At the HSE06 ΔSCF on r2SCAN+rVV10 geometries level, an N atom (in C11H24N3Zr; bonded to 2 C and Zr; accepting an H bond from O; one of 2 alike) of reacted ZrCp(NMe2)3 (turned into C11H24N3Zr (with H from the slab, on O)) on (101) surface of α-cristobalite SiO2 with a single-silanol density of 4.9 nm⁻² (adsorbate coverage of 0.61 per nm²) (remark: not checked against measurements; other products may be lower) shows a ΔEB(N 1s) referenced to the mean of 3 N atoms bonded to 2 C and Zr in gas-phase CpZr(NMe2)3 of 0.28 eV.
According to PBEsol ΔSCF on r2SCAN+rVV10 geometries, an N atom (bonded to 2 C and Ta; N-C 1.45 Å, N-Ta 2.04 Å) of intact adsorbed Ta(NMe2)5 on fluorinated (-111) surface of monoclinic HfO2 with 18.3 F atoms per nm² (adsorbate coverage of 0.76 per nm²) (remark: not checked against measurements; the surface is metastable, as it has a lower form; a bond of the surface opens) has a core-level N 1s binding-energy shift relative to N bonded to 2 C and Ta in gaseous Ta(NMe2)5, a mean over 5 such atoms of 2.91 eV.
According to r2SCAN ΔSCF on r2SCAN+rVV10 geometries, an N atom (bonded to 2 C and Hf, and to Mo of the surface; one of 2 alike) of intact adsorbed Hf(NEtMe)4 on 0.5 ML O(3-fold hollow)/Mo(110)-(2×1) (adsorbate coverage of 0.55 per nm²) (remark: not checked against measurements; at best metastable, as a reacted form is lower) has a core-level N 1s binding-energy shift (relative to N bonded to 2 C and Hf in gaseous Hf(NEtMe)4, after adding the adsorbate-free surface's work function) of -0.01 eV, an initial-state part of the N 1s shift (relative to N bonded to 2 C and Hf in gaseous Hf(NEtMe)4, after adding the adsorbate-free surface's work function) of 2.27 eV and a final-state (screening) part of the N 1s shift (relative to N bonded to 2 C and Hf in gaseous Hf(NEtMe)4, after adding the adsorbate-free surface's work function) of -2.28 eV.
At the r2SCAN ΔSCF level, Be on Al's site next to Sc on Al's site in wurtzite AlN [P63mc] (charge -1, atom: N with 1 Be at 1.78 Å, 2 Al at 1.84 Å and 1 Sc at 2.01 Å, 1.8 Å from the defect) (remark: such values missed their lab check) shows a N 1s XPS chemical shift relative to the defect-free host of -1.37 eV, a N 1s initial-state CLS vs. defect-free bulk of -1.18 eV and a screening contribution to the N 1s binding-energy shift with respect to the pristine crystal of -0.19 eV.
According to r2SCAN ΔSCF on HSE06 geometries, an N atom (bonded to 3 Si at 1.70 to 1.77 Å; 5.2 Å from the defect's centre; 4.0 Å into the amorphous Si3N4 from the interface at the metal face (0001) of Al0.25Ga0.75N) at an N vacancy (charge -1; 1.2 Å into the amorphous Si3N4 from the interface at the metal face (0001) of Al0.25Ga0.75N) in a stack of Si3N4/Al0.25Ga0.75N (polar faces) (remark: atoms' shifts narrowly missed their lab check; one small model of the interface; includes this model's interface dipole) has a ΔEB(N 1s) with respect to the mean EB inside the Al0.25Ga0.75N without the defect of -0.17 eV.
At the PBEsol ΔSCF on r2SCAN+rVV10 geometries level, an N atom (in C6H17HfN2O; bonded to 2 C and Hf) of the adsorbed product of the step O-Hf(NEtMe)3* + H2O → O-Hf(NEtMe)2(OH)* + HNEtMe (earlier: Hf(NEtMe)4 binds at O-H and loses NEtMe as HNEtMe) on hydroxylated monoclinic ZrO2(-111), with 4.5 bridging OH per nm² (coverage 0.75 per nm²) (remark: not checked against measurements; the product may have lower forms) shows a nitrogen 1s core-level shift (CLS) from the N site with 2 C and one Hf as nearest neighbours in an isolated Hf(NEtMe)4 molecule of -0.52 eV.
According to PBEsol ΔSCF on HSE06 geometries, an N atom (bonded to 4 Ga at 1.92 to 1.97 Å; 3.2 Å from the defect's centre; 6.1 Å into the GaN from the interface at the N face (000-1) of GaN) at an N vacancy (charge -1; 6.2 Å into the GaN from the interface at the N face (000-1) of GaN) in a stack of fully strained Al0.25Ga0.75N on (0001) GaN (remark: atoms' shifts narrowly missed their lab check; one small model of the interface; the alloy is an ordered stand-in) has a N 1s binding energy shift with respect to the same atom without the defect of -0.56 eV, a N 1s ΔBE, initial-state part (with defect minus without, same atom) of -0.43 eV and a final-state contribution to the N 1s core-level shift relative to the same atom without the defect of -0.13 eV.
At the r2SCAN ΔSCF on r2SCAN+rVV10 geometries level, an N atom (bonded to H and 2 C, and to Ru of the surface) of intact adsorbed HNEt2 on bare Ru(0001) (coverage 0.99 per nm²) (remark: not checked against measurements) shows a core-level N 1s binding-energy shift (relative to N bonded to H and 2 C in gaseous HNEt2, after adding the adsorbate-free surface's work function) of 0.22 eV, an initial-state part of the N 1s shift (relative to N bonded to H and 2 C in gaseous HNEt2, after adding the adsorbate-free surface's work function) of 3.13 eV and a final-state (screening) part of the N 1s shift (relative to N bonded to H and 2 C in gaseous HNEt2, after adding the adsorbate-free surface's work function) of -2.91 eV.
According to r2SCAN ΔSCF, N on Ge's site next to a vacancy of Ge in diamond-cubic Ge [Fd-3m] (at the measured lattice, charge -1, atom: N with 3 Ge at 1.95 to 1.96 Å, part of the defect) (remark: such values missed their lab check; the ground state's spin is unsure; one k-point can split like atoms by about 0.3 eV) has a N 1s core-level binding energy shift relative to substitutional N on the Ge site in charge state -1 of 0.31 eV, an initial-state contribution to the N 1s core-level shift relative to substitutional N on the Ge site in charge state -1 of 0.23 eV and a final-state relaxation contribution to the N 1s BE shift (reference: N on the Ge sublattice at charge -1) of 0.08 eV.
According to HSE06 ΔSCF on r2SCAN geometries, a substitutional rhodium impurity at the gallium site in wurtzite GaN [P63mc, no. 186] (charge +2, atom: N with 1 Rh at 1.92 Å and 3 Ga at 2.02 Å, 1.9 Å from the defect) (remark: such values missed their lab check) has a N 1s XPS chemical shift relative to the defect-free host of 1.74 eV.
According to r2SCAN ΔSCF on HSE06 geometries, an N atom (bonded to 4 Ga at 1.93 to 1.95 Å; 3.1 Å from the defect's centre; 1.4 Å into the GaN from the interface at the Ga face (0001) of GaN) at an N vacancy (charge +1; 3.9 Å into the GaN from the interface at the Ga face (0001) of GaN) in a stack of SiO2/GaN (polar faces) (remark: atoms' shifts narrowly missed their lab check; one small model of the interface) has a N 1s binding energy shift with respect to the same atom without the defect of 0.38 eV.
According to r2SCAN ΔSCF, Mg on B's site next to interstitial H in BN [F-43m] (charge -2, atom: N with 3 B at 1.46 to 1.52 Å and 1 Mg at 1.85 Å, 1.9 Å from the defect) (remark: such values missed their lab check) has a N 1s XPS chemical shift relative to the defect-free host of -3.09 eV, a N 1s initial-state CLS vs. defect-free bulk of -3.28 eV and a screening contribution to the N 1s binding-energy shift with respect to the pristine crystal of 0.19 eV.
According to r2SCAN ΔSCF, La on Zr's site next to N on O's site in HfZrO4 [Pc] (polar orthorhombic phase, Hf and Zr in alternate (001) planes, charge 0, on the O site with 2 Zr at 2.04 to 2.16 Å and 1 Hf at 2.13 Å, atom: N with 1 O at 1.54 Å, 2 Zr at 2.12 to 2.82 Å, 1 Hf at 2.14 Å and 1 La at 2.44 Å, part of the defect) (remark: such values missed their lab check) has a N 1s core-level binding energy shift relative to substitutional N on the O site in charge state -1 of 2.73 eV, an initial-state contribution to the N 1s core-level shift relative to substitutional N on the O site in charge state -1 of 2.46 eV and a final-state relaxation contribution to the N 1s BE shift (reference: N on the O sublattice at charge -1) of 0.27 eV.
At the HSE06 ΔSCF on r2SCAN+rVV10 geometries level, an N atom (in a molecule with no bond to the surface; bonded to H and 2 Si; accepting an H bond from O, donating an H bond to O) of intact adsorbed SiMe3(NHSiMe3) on Si(100)-(2×1) with every dimer capped by one OH and one H, the OH groups aligned on one side of the row (adsorbate coverage of 0.85 per nm²) (remark: not checked against measurements; the surface is metastable, as it has a lower form) shows a N 1s BE shift relative to N bonded to H and 2 Si in gaseous SiMe3(NHSiMe3) of -0.74 eV.
At the PBEsol ΔSCF on r2SCAN+rVV10 geometries level, an N atom (in C6H16HfN2; bonded to 2 C and Hf, and to Ga of the surface) of the adsorbed product of the step O-H* + O-Hf(NEtMe)3* → (O)2Hf(NEtMe)2* + HNEtMe (earlier: Hf(NEtMe)4 binds at O-H and loses NEtMe as HNEtMe) on amorphous InGaZnO4 with 6.9 OH per nm² (coverage 0.86 per nm²) (remark: not checked against measurements; one small patch, and a learned potential made the glass; the surface is metastable, as it has a lower form; the product may have lower forms) shows a nitrogen 1s core-level shift (CLS) from the N site with 2 C and one Hf as nearest neighbours in an isolated Hf(NEtMe)4 molecule of 0.95 eV.
At the PBEsol ΔSCF on r2SCAN+rVV10 geometries level, an N atom (in C4H12HfN2; bonded to 2 C and Hf) of the adsorbed product of the step Hf(NMe2)3* → Hf(NMe2)2* + NMe2* (earlier: Hf(NMe2)4 dissociates at its bond to NMe2) on clean TiN(100) surface (adsorbate coverage of 0.86 per nm²) (remark: not checked against measurements; the program warned about the relaxation's electronic state; the product may have lower forms; the hole is probably overscreened in this small cell) shows a work-function-corrected N 1s BE shift (adsorbate-free surface Φ added) relative to N bonded to 2 C and Hf in gas-phase TDMAHf of -1.66 eV.